Simulation summary

r2SCAN predicts that diffusion of the Au_Ti-V_Ti complex in titanium carbide (TiC) (space group Fm-3m) (rock-salt) (remark: The search reached its limit of time before it had tried every likely hop, so a lower path is likelier than usual; The C atoms round a vacancy of Ti can bond to each other in many ways, of which a search meets only some) has an E_m (3D) of 6.40 eV.
r2SCAN predicts that the (0001) facet of barium hafnium ruthenium oxide (Ba4HfRu3O12) (space group R-3m) (Ru-terminated, with Ba beneath and, on the other side, terminated by 3 O, with Ba and Ru beneath) has a γ_avg of 1.47 J/m² and a mean tensile surface stress averaged over in-plane directions of -1.6 N/m.
r2SCAN+rVV10 predicts that the (001) surface of CdZnSn2As4 (space group I-4) (ending in half a plane of As over CdSn, from the bulk band edges) has an electron affinity (EA) of 4.91 eV.
r2SCAN+rVV10 gives a self-trapped hole in Sr3GeO (space group Pnma) (remark: no self-trapped carrier was found) a polaron self-trapping energy of 0.00 eV.